Task: estimate the r²SCAN result for a (21-30) slab of CoSn in P6$_3$/mmc.
Answer: surface formation energy 1.34 J m⁻²